Calculated properties

Calculations on the reaction O-[C10H23Si]* + Ru(EtCp)2 → O-Ru(EtCp)* + [C10H23Si]EtCp (Ru(EtCp)2 = bis(ethylcyclopentadienyl)ruthenium) at a full inhibitor layer of (dimethylamino)dimethyl(octyl)silane (bound by SiMe2(nOct)(NMe2) + H* → SiC10H23* + C2H7N; 2.8 per nm²) on a-SiO2 (4.1 OH/nm²) (supercell area of 1.45 nm²) with ωB97M-V//r2SCAN+rVV10 (remark: not checked against measurements; a structure isn't fully relaxed; from a constrained structure, not a true saddle; one patch of a glass that a learned potential made; the slab has a lower form) yield a ΔETS (vs. separated reactants) of 4.31 eV and an energy barrier with respect to the adsorbed state of 5.57 eV.
With rev-vdW-DF2//r2SCAN+rVV10, we obtain for the reaction [C6H5N]H* + SiH2(NEt2)2 → [C6H5N]SiH2(NEt2)* + HNEt2 (SiH2(NEt2)2 = bis(diethylamino)silane) at a full inhibitor layer of aniline (bound by aniline → C6H6N* + ½ H2; 2.7 per nm²) on clean W(110) surface (supercell area of 1.48 nm²) (remark: not checked against measurements; an unconfirmed saddle) a ΔETS (vs. separated reactants) of 1.00 eV and an energy barrier with respect to the adsorbed state of 1.76 eV.
With r2SCAN+rVV10, we obtain for the reaction [C5H7O2]* + Ru(PhEt)(Et-chd) → [C5H7O2]Ru(PhEt)* + Et-chd (Ru(PhEt)(Et-chd) = (1-ethyl-1,4-cyclohexadiene)(ethylbenzene)ruthenium) at a full inhibitor layer of acetylacetone (enol) (bound by Hacac → C5H7O2* + ½ H2; 2.7 per nm²), less one molecule per cell, on clean Cu(111) surface (supercell area of 1.48 nm²) (remark: not checked against measurements; from a constrained structure, not a true saddle; the constraint may raise the top; the true top may be higher) a ΔETS (vs. separated reactants) of 0.67 eV and an energy barrier with respect to the adsorbed state of 1.87 eV.
With r2SCAN+rVV10, we obtain for the reaction [C2H3O2]* + Hf(NO3)4 → NO3* + [C2H3O2]Hf(NO3)3* at a full inhibitor layer of acetic acid (bound by AcOH + OH* → C2H3O2* + H2O; 6.7 per nm²), less one molecule per cell, on amorphous HfO2 with 6.7 OH per nm² (1.19 nm² cell) (remark: not checked against measurements; from a constrained structure, not a true saddle; one patch of a glass that a learned potential made) a ΔETS (vs. separated reactants) of -0.01 eV and an energy barrier with respect to the adsorbed state of 1.63 eV.
Calculations on the reaction Hf(NMe2)4 → C8H23HfN4* + H* (by C-H scission; Hf(NMe2)4 = tetrakis(dimethylamido)hafnium) at a full inhibitor layer of 1,2-ethanedithiol (bound by ethanedithiol → C2H5S2* + ½ H2; 3.2 per nm²), less one molecule per cell, on clean Ru(0001) surface (supercell area of 1.57 nm²) with r2SCAN+rVV10 (remark: not checked against measurements) yield a ΔETS (vs. separated reactants) of -0.28 eV, an energy barrier with respect to the adsorbed state of 0.86 eV, a transition-state energy difference between the inhibited and uninhibited surfaces (inhibited − uninhibited, each at its best site) of 3.29 eV and a reaction energy from the separated reactants to the adsorbed products of -1.20 eV.
Calculations on the reaction [C2H4S2]H* + MoO2Cl2 → [C2H4S2]MoO2Cl* + HCl at a full inhibitor layer of 1,2-ethanedithiol (bound by ethanedithiol → C2H5S2* + ½ H2; 3.4 per nm²) on bare TiN(100) (1.78 nm² cell) with r2SCAN+rVV10 (remark: not checked against measurements; a higher saddle may lie on the way; an unconfirmed saddle; the reference layer relaxed to a lower form) yield a ΔETS (vs. separated reactants) of -1.45 eV and an energy barrier with respect to the adsorbed state of 0.83 eV.
With r2SCAN+rVV10, we obtain for the reaction N-H* + Ni(dmap)2 → N-Ni(dmap)* + Hdmap (Ni(dmap)2 = bis(1-dimethylamino-2-propoxo)nickel) on a-Si3N4 slab terminated by NH2 (4.3 nm⁻²) and NH (4.3 nm⁻²) (supercell area of 2.33 nm²) (remark: this method missed its lab check on barriers; a structure isn't fully relaxed; its edge-sharing tetrahedra may be unusually reactive; its electronic state is in doubt; one patch of a glass that a learned potential made; the slab has a lower form) a ΔETS (vs. separated reactants) of 0.00 eV.
With rev-vdW-DF2//r2SCAN+rVV10, we obtain for the reaction MoCl5 → MoCl4* + Cl* at a full inhibitor layer of butylphosphonic acid (bound by BuPO3H2 → PC4H10O3* + H*; 2.8 per nm²) on w-CoO(0001) with a bridging OH density of 5.7 × 10¹⁴ cm⁻² (Co native oxide model) (supercell area of 1.40 nm²) (remark: not checked against measurements; from a constrained structure, not a true saddle; this method nearly closes the oxide's gap) a ΔETS (vs. separated reactants) of -0.57 eV, an energy barrier with respect to the adsorbed state of 1.07 eV and a transition-state energy difference between the inhibited and uninhibited surfaces (inhibited − uninhibited, each at its best site) of 3.15 eV.
With optB88-vdW//r2SCAN+rVV10, we obtain for the reaction Ru(EtCp)2 → C14H17Ru* + H* (by C-H scission, on the surface's metal atoms; Ru(EtCp)2 = bis(ethylcyclopentadienyl)ruthenium) on bare tetragonal W2N(001), β-Mo2N-type (supercell area of 1.46 nm²) (remark: r2SCAN+rVV10 missed its lab check on barriers; crowded by its periodic images; its electronic state is in doubt; the slab has a lower form) a ΔETS (vs. separated reactants) of -3.41 eV.
Calculations on the reaction AlCl3 → AlCl2* + Cl* at a full inhibitor layer of (dimethylamino)trimethylsilane (bound by SiMe3(NMe2) → SiC5H14N* + ½ H2; 2.0 per nm²) on clean Mo(110) surface (supercell area of 1.54 nm²) with optB88-vdW//r2SCAN+rVV10 (remark: not checked against measurements; a higher saddle may lie on the way; the inhibitors move aside, over an unknown barrier) yield a ΔETS (vs. separated reactants) of -2.16 eV and a transition-state energy difference between the inhibited and uninhibited surfaces (inhibited − uninhibited, each at its best site) of 0.26 eV.
With RPBE//r2SCAN+rVV10, we obtain for the reaction Mo(C6H6)2 → C12H11Mo* + H* (by C-H scission, on the surface's metal atoms) on bare cubic TaN(100), distorted (supercell area of 1.54 nm²) (remark: r2SCAN+rVV10 missed its lab check on barriers; a structure isn't fully relaxed; its electronic state is in doubt; the ideal slab's distortion is peculiar to this cell; the saddle may be that of another motion) a ΔETS (vs. separated reactants) of 2.39 eV.